{"formula": "the bcc Ta(110) / C54 TiSi2(001) junction", "case": "listed from the bottom up, matched at 10:4 surface cells, strained by up to 0.9%, each crystal's close-packed rows turned from the last one's by 4°, with a the shortest axis and c the longest", "xc": "DFT (r2SCAN)", "remark": "an idealized interface", "interfacial layer separation between the bottom Ta and the top TiSi2 [Å]": 2.24, "shortest Ta-Si distance between the lower Ta and the upper TiSi2 [Å]": 2.62, "shortest Ta-Ti distance between the lower Ta and the upper TiSi2 [Å]": 2.76}
{"formula": "Pb2ZrTiO6", "sg": "R3m", "case": "Nb on Zr's site", "xc": "hybrid DFT (HSE06)", "remark": "a charge may not be stable; this method missed its lab check on levels", "0–0 transition energy for hole capture starting from charge state 0 [eV]": 3.23, "relaxation energy E_rel (hole capture, initial charge 0) [eV]": 0.87, "mean energy of the phonons coupled to hole capture by a centre of charge 0 [meV]": 78, "lower bound on the electron–phonon coupling strength (Huang–Rhys S) for hole capture at defect charge 0": 11.0, "classical hole capture barrier from the configuration coordinate diagram (initial charge 0) [eV]": 1.62, "PL peak position for radiative hole capture by the 0 charge state [eV]": 2.37}
{"formula": "interstitial O at the 52.2° Σ75 asymmetric GB in bcc Mo with (3 -4 0)/(2 -11 10) planes", "case": "number 11 of 142 candidate sites, most stable first, ranked by a machine-learned force field, solute areal density 0.67 nm⁻²", "xc": "DFT (PBEsol)", "remark": "not checked against measurements", "E_seg relative to the most stable site in bulk Mo (negative if bound) [eV]": -2.18}
{"formula": "SiMe3Cl adsorbed on fluorinated rutile SnO2(110), with 4.7 terminal F and 4.7 bridging F per nm²", "case": "adsorbed without dissociation, 0.78/nm²", "xc": "r2SCAN+rVV10", "closest nonbonded contact between adsorbate Cl and surface Sn [Å]": 3.81, "largest change in Si-Cl bond length on adsorption [Å]": 0.014}
{"formula": "an interstitial O2 molecule in amorphous In-Ga-Zn oxide (In:Ga:Zn = 3:2:1)", "case": "at a site beside a void where it rests at charge 0 as a triplet O2 molecule, with O bonded to In at 2.63 Å, and O bonded to no metal", "xc": "HSE06 (relaxed in HSE06)", "remark": "a learned potential made the glass; not checked against measurements, and a related check on crystals missed; one site in one model", "transition level ε(0/2−) measured down from the CBM [eV]": 0.63, "transition level ε(0/−) measured down from the CBM [eV]": 1.06, "transition level ε(−/2−) measured down from the CBM [eV]": 0.21}
{"formula": "vitreous MgSiO3", "case": "reaction Mg-O + HF → Mg-F + H-O of one molecule with one Mg-O bond, at one 2.03 Å bond picked for a low transition state, with the attacked Mg bonded to 5 O, and the leaving O to 1 Si and 2 Mg at angles of 132° and 134° to the bond, in the product", "xc": "r2SCAN+rVV10", "remark": "a learned potential made the glass; other bonds change too; the molecule falls apart with no barrier; the attacked bond doesn't fully break", "Bader charge on the attacked Mg atom [e]": 1.71, "atoms-in-molecules (AIM) net charge of the leaving oxygen [e]": -1.54, "AIM charge on the fluorine atom from the reactant molecule [e]": -0.86, "Bader charge q(H) of the transferred atom [e]": 0.66}
{"formula": "AsH(CF3)⁻ formation by electron attachment to gas-phase AsH2(CF3) with loss of a neutral hydrogen atom", "xc": "CCSD(T)//ωB97X-D3(BJ)", "remark": "not checked against measurements", "thermochemical threshold at 0 K [eV]": 1.17}
{"formula": "nickel disilicide (221) surface", "sg": "Fm-3m, #225", "case": "outer planes as cut: Si2/Ni/Si2/Ni at depths of 0.0/0.5/0.9/1.4 Å", "xc": "RPBE//rev-vdW-DF2", "remark": "not checked against measurements", "work function [eV]": 4.78, "experiment": "NiSi2 (Fm-3m): work function 5.03 eV"}
{"formula": "layered hexagonal (held flat) AlN with Y on 16.7% of the cation sites, with the dopants filling adjacent basal planes in turn", "case": "stress-free, Al40Y8N48 cell", "xc": "r2SCAN+rVV10", "remark": "not checked against measurements", "a-axis lattice parameter [Å]": 3.449, "unit-cell dimension along the c axis [Å]": 4.282}
{"formula": "a free-standing (011) film of 8 cation layers cut from monoclinic (P21/c) ZrO2", "case": "with 1 × (O replaced by 2 Cl) on each face per 38 Å² cell", "xc": "one-shot HSE06 on r2SCAN+rVV10 orbitals and geometries", "remark": "not checked against measurements; the k-mesh can miss a band edge", "E_vac − E_VBM averaged over both surfaces [eV]": 9.25, "electron affinity χ (two-surface average) [eV]": 4.02, "theoretical bandgap (counting any surface states) [eV]": 5.22}
{"formula": "the gas-phase dissociative ionization e⁻ + HfCl3Br → HfCl2Br + Cl⁺ + 2 e⁻", "xc": "PBE0-D3(BJ)//ωB97X-D3(BJ)", "remark": "not checked against measurements", "thermochemical threshold at 0 K [eV]": 18.15}
{"formula": "Se–Rb pair (neutral atoms, isolated)", "case": "energetically most favorable electronic state identified", "xc": "scalar-relativistic r2SCAN", "highest occupied orbital eigenvalue εH at 0.7 Å [eV]": -3.65, "highest occupied orbital eigenvalue εH at 0.8 Å [eV]": -3.03, "highest occupied orbital eigenvalue εH at 0.9 Å [eV]": -2.47, "highest occupied orbital eigenvalue εH at 1 Å [eV]": -1.98, "highest occupied orbital eigenvalue εH at 1.1 Å [eV]": -2.63, "highest occupied orbital eigenvalue εH at 1.2 Å [eV]": -2.61}
{"formula": "gas-phase reaction GeH3(NiPr2) → GeH2 + HNiPr2", "xc": "transition-state theory on ωB97M-V//PBE0-D3(BJ)", "remark": "not checked against measurements", "log10[k∞(200 °C)/s⁻¹]": -10.8, "log10[k∞(300 °C)/s⁻¹]": -6.6, "log10[k∞(400 °C)/s⁻¹]": -3.6}
{"formula": "Si(111) with an overlayer of SiO2", "case": "Si atom (bonded to 4 O at 1.60 to 1.62 Å; 4.0 Å from the defect's centre; 2.4 Å into the amorphous SiO2 from the interface) at interstitial H (charge -1; 0.6 Å into the amorphous SiO2 from the interface) in a stack", "xc": "hybrid DFT (HSE06)", "remark": "one small model of the interface; a lower structure may be missing", "IAO-derived net atomic charge q(Si) in the ground state [e]": 1.82}
{"formula": "the gas-phase dissociation n-C5H12⁺ → nBu + CH3⁺", "case": "parent molecule: pentane", "xc": "ωB97M-V//ωB97X-D3(BJ)", "remark": "not checked against measurements", "ΔE of dissociation at 0 K [eV]": 3.51}
{"formula": "α-beryllium monoxide", "case": "(F_{O} + H_{i}) complex, minimum-energy configuration at every charge state", "xc": "DFT (r2SCAN)", "remark": "not checked against measurements", "lowest principal elastic dipole moment at charge 0 (positive sign: defect expands the lattice) [eV]": 7.0, "middle principal value of the elastic dipole tensor Pij at q = 0 (positive = expands the crystal) [eV]": 9.5, "largest principal value of the elastic dipole tensor in charge state 0 (positive for lattice expansion) [eV]": 16.9}
{"formula": "CN adlayer on the Si-terminated Mo3Si(110) surface", "case": "surface cell area 1.35 nm²", "xc": "rev-vdW-DF2", "remark": "not checked against measurements; the surface itself rearranges; at best metastable in rev-vdW-DF2", "ΔEf per adsorbate at θ = 11.8 nm⁻² (ref. CH4(g), NH3(g), H2(g)) [eV]": 2.85, "ΔEf per adsorbate at θ = 12.6 nm⁻² (ref. CH4(g), NH3(g), H2(g)) [eV]": 2.89, "ΔEf per adsorbate at θ = 14.8 nm⁻² (ref. CH4(g), NH3(g), H2(g)) [eV]": 3.15}
{"formula": "β-Si3N4(0001) with 6.0 NH2 and 6.0 NH per nm²", "case": "Ta atom (in C6H20N4Ta; bonded to 4 N, and to N of the surface) of the adsorbed product of the step N-Ta(NMe2)4* + NH3 → N-Ta(NH2)(NMe2)3* + HNMe2 (earlier: Ta(NMe2)5 binds at N-H and loses NMe2 as HNMe2), coverage 0.67 per nm²", "xc": "r2SCAN on r2SCAN+rVV10 geometries", "remark": "the product may have lower forms", "ground-state QTAIM charge of Ta [e]": 2.58, "Bader charge on Ta in the core-hole state, including the charge of the hole [e]": 2.30, "adsorbate's uptake of Bader electrons in response to core ionisation (overstates the charge transfer)": 0.31}
{"formula": "W-site Nb in amorphous WN", "case": "arithmetic mean over sites", "xc": "RPBE on r2SCAN geometries", "remark": "not checked against measurements; a learned potential made the glass", "site-substitution energy against elemental bulk Nb and W [eV]": -1.52}
{"formula": "Mo-for-Al substitution at the (101)[010] symmetric tilt grain boundary in the θ phase CuAl2", "case": "replacing aluminum 3.5 Å from the grain-boundary plane, one solute atom for every 0.92 nm²", "xc": "DFT (r2SCAN)", "remark": "not checked against measurements; a lower structure of the clean boundary exists", "bulk-to-segregation-site energy difference for the solute, substitutional in bulk CuAl2 as reference (negative = exothermic segregation) [eV]": 0.12}
{"formula": "K–Au pair (neutral atoms, isolated)", "case": "spin-polarized (unrestricted), lowest state found", "xc": "scalar-relativistic r2SCAN", "number of unpaired electrons (nα − nβ) at r = 0.3 Å": 2, "number of unpaired electrons (nα − nβ) at r = 0.35 Å": 2, "number of unpaired electrons (nα − nβ) at r = 0.4 Å": 2, "number of unpaired electrons (nα − nβ) at r = 0.45 Å": 2, "number of unpaired electrons (nα − nβ) at r = 0.5 Å": 2, "number of unpaired electrons (nα − nβ) at r = 0.6 Å": 2}
{"formula": "low-density amorphous InGaZnO4 (5.24 g/cm³)", "case": "O atom (bonded to 2 In and 1 Zn; 3.88 Å from the defect) at interstitial H (charge -1; as a hydroxyl; nearest metals In at 2.6 Å, In at 2.6 Å, Ga at 2.7 Å, Ga at 2.8 Å and In at 2.8 Å)", "xc": "DFT (r2SCAN)", "remark": "not checked against measurements; a learned potential made the glass; metals trap two of the electrons, and in HSE06 such forms are almost never as stable as charge +1; without the cell's charged background, about 0.2 eV higher per unit of positive charge; with the core hole its sign may differ", "initial-state O 1s binding energy relative to the average for oxygen in the defect-free film [eV]": -0.81, "change in the atom's initial-state O 1s binding energy on introducing the defect [eV]": -0.21}
{"formula": "two H trapped at one O vacancy in amorphous In–Ga–O with an In:Ga cation ratio of 3:1", "xc": "HSE06 (relaxed in HSE06)", "remark": "a learned potential made the glass; not checked against measurements; in r2SCAN it would probably ionise first at some sites; a larger cell would probably lower r2SCAN's barrier at most sites", "site-to-site standard deviation of the lowest single-hop barrier from two metal-bound H atoms to one metal-bound H and a hydroxyl group in charge state 0 [eV]": 0.27}
{"formula": "otherwise H-terminated Si(001)-(2×1) with nonrebonded SB steps", "case": "reaction Ge2H6(g) → Ge2H5* + H* (dissociative adsorption) at two neighbouring atoms of a step's edge (bare Si and bare Si), 4.73 nm² surface cell", "xc": "rev-vdW-DF2//r2SCAN+rVV10", "remark": "not checked against measurements", "E_ads before reaction (negative = bound) [eV]": -0.54, "reaction energy relative to the separated reactants [eV]": -2.61}
{"formula": "gaseous Hf(EtCp)", "case": "name: (ethylcyclopentadienyl)hafnium", "xc": "PBE0-D3(BJ)//ωB97X-D3(BJ)", "remark": "not checked against measurements", "vertical ionisation energy (VIE) [eV]": 5.82, "vertical electron affinity (VEA) [eV]": 0.34}
{"formula": "Sn-substituted anatase TiO2 (1 Sn on Ti sites per 8 formula units)", "case": "(101)-oriented film under 0% biaxial strain, space group P-42m, axes of the ideal anatase cell", "xc": "DFT (PBEsol)", "remark": "the same calculation in PBEsol on the r2SCAN+rVV10 structure missed its lab check", "clamped-ion permittivity ε∞,a": 6.38, "relative permittivity at optical frequencies for E ∥ b": 6.38, "high-frequency dielectric constant along c": 5.94}
{"formula": "one In adatom on unsupported graphene with a double vacancy whose 4 dangling bonds are each capped by one H", "xc": "RPBE on r2SCAN+rVV10 geometries", "remark": "the same calculation in r2SCAN+rVV10 missed its lab check", "adsorption energy at the most stable site, relative to the isolated atom (positive = bound) [eV]": 0.38, "energy at the penetration transition state, referenced to the free atom [eV]": 2.87, "energy at the most stable site relative to an adatom on the pristine sheet [eV]": -0.01, "ETS for penetration vs. adatom on the pristine sheet [eV]": 3.24}
{"formula": "bare Ru(0001)", "case": "reaction Hf(OiPr)4 → C12H27HfO4* + H* (by C-H scission; Hf(OiPr)4 = tetraisopropoxohafnium) at a full inhibitor layer of aniline (bound by aniline → C6H6N* + ½ H2; 1.9 per nm²), less one molecule per cell,, 1.57 nm² cell", "xc": "r2SCAN+rVV10", "dTS(C–H), reacting atoms [Å]": 1.54, "dTS(H–Ru), reacting atoms [Å]": 1.66, "dTS(C–Ru), reacting atoms [Å]": 2.40}
{"formula": "subsurface interstitial N under the W(110) surface", "case": "1.8 N atoms/nm², most stable site up to 2.15 Å deep", "xc": "r2SCAN+rVV10 on rescaled rev-vdW-DF2 geometries", "remark": "the same calculation in rev-vdW-DF2 missed its lab check on pure metals", "energy change on absorbing one nitrogen atom from NH3 gas, leaving 3/2 H2 in the gas phase (negative if energy is released) [eV]": 1.57, "energy difference ΔE with respect to N at the surface adsorption site [eV]": 2.68}
{"formula": "C14 MgIr2", "case": "relaxed using the r2SCAN functional", "xc": "LAK", "G/A (ballistic) across (0001) [×10¹⁵ S/m²]": 0.611, "G/A (ballistic) across (10-10) [×10¹⁵ S/m²]": 0.661, "G/A (ballistic) across (11-20) [×10¹⁵ S/m²]": 0.667, "G/A (ballistic) across (10-11) [×10¹⁵ S/m²]": 0.693}
{"formula": "Nb adatom on Si-terminated NbSi2(10-12)", "xc": "RPBE//rev-vdW-DF2", "remark": "the same calculation in rev-vdW-DF2 missed its lab check; the surface itself rearranges", "ΔE_form vs. Nb(s) [eV]": 0.16}
{"formula": "Y2Cu2In", "sg": "P4/mbm, #127", "case": "relaxed using the r2SCAN functional", "xc": "LAK", "G/A (ballistic) across (001) [×10¹⁵ S/m²]": 0.677, "G/A (ballistic) across (100) [×10¹⁵ S/m²]": 0.446, "G/A (ballistic) across (110) [×10¹⁵ S/m²]": 0.424, "G/A (ballistic) across (101) [×10¹⁵ S/m²]": 0.679, "G/A (ballistic) across (111) [×10¹⁵ S/m²]": 0.663}